[mBJ] ilmenite-type zinc metatitanate (space group R-3), Ir substituting for Ti (IrTi), 25% Ir substitution: net spin moment of the cell = 1 μB, largest spin moment on one atom = 0.696 μB
[rVV10] SnSb2Te4 (space group R-3m), Re substituting for Sn, 1 in 4: net spin moment of the cell = 1 μB, largest spin moment on one atom = 0.688 μB
[HSE06] tiemannite (mercury selenide), Co substituting for Hg (CoHg), 3.7% Co substitution: net spin moment of the cell = 1 μB, largest spin moment on one atom = 2.503 μB
[r²SCAN] Cl2 Hg2 P1 (space group C2/m), Cu substituting for Hg (CuHg) (next to 1 Cl and 1 P), substitution level 1/12: net spin moment of the cell = 1 μB, largest spin moment on one atom = 0.493 μB
[LDA] Ge1 O4 Si1 (space group Cmmm), Br substituting for O (BrO) (next to 1 Ge and 2 Si), substitution level 1/16 (remark: doubtful: the moment doesn't fit the electron count, so bands are partly filled on this k-mesh): net spin moment of the cell = 0.553 μB, largest spin moment on one atom = 0.146 μB
[r²SCAN] BaCu2GeS4 (space group P3121), As substituting for S (site 1 of 2), 1 in 36: net spin moment of the cell = 1 μB, largest spin moment on one atom = 0.231 μB
[LDA] Ga4Al2P3Sb3 (space group P3m1), Zn substituting for Ga (site 4 of 4), 1 in 12 (remark: doubtful): net spin moment of the cell = 0.000 μB, largest spin moment on one atom = 0.000 μB
[rVV10] silver iodide (space group P6₃mc), neutral I vacancy defect (VI) (site 1 of 2), cell size N_atoms = 32 (remark: doubtful: the moment doesn't fit the electron count, so bands are partly filled on this k-mesh): net spin moment of the cell = 0.556 μB, largest spin moment on one atom = 0.057 μB
[rVV10] CrPS4 (space group C2/m), Sb substituting for P, 1 in 6: net spin moment of the cell = 18 μB, largest spin moment on one atom = 2.721 μB
[r²SCAN+D4] As1 Ga6 N2 P3 (space group P3m1), neutral Ga vacancy defect (VGa) (next to 3 N and 1 P), cell size N_atoms = 48 (remark: doubtful: the moment doesn't fit the electron count, so bands are partly filled on this k-mesh): net spin moment of the cell = 1.447 μB, largest spin moment on one atom = 0.541 μB
[TASK] Au1 H3 K1 (space group I4/mmm), Sr substituting for K (SrK), substitution level 1/8 (remark: doubtful): net spin moment of the cell = 0.468 μB, largest spin moment on one atom = 0.024 μB
[LDA] As4 Ga1 In3 (space group Cm), Pb substituting for Ga (PbGa) (site 1 of 2), substitution level 1/6 (remark: doubtful): net spin moment of the cell = 0.178 μB, largest spin moment on one atom = 0.041 μB
[DD-r²SCANH] Ge2 Se8 Si1 Sn1 (space group P2), In substituting for Ge (InGe) (site 2 of 2), substitution level 1/8: net spin moment of the cell = 1 μB, largest spin moment on one atom = 0.085 μB
[mBEEF] tribarium silicate (space group I4/mcm), Ru substituting for Si (RuSi), substitution level 1/4: net spin moment of the cell = 2.001 μB, largest spin moment on one atom = 1.287 μB
[DD-r²SCANH] Pb1 Rb2 S4 Th1 (space group P2/m), neutral Pb on the Th site (PbTh), cell size N_atoms = 32 (remark: doubtful): net spin moment of the cell = 2 μB
[r²SCAN+D3(BJ)] Bi1 Hf2 Na1 O6 (space group C2/m), Nb substituting for Hf (NbHf), substitution level 1/6: net spin moment of the cell = 1 μB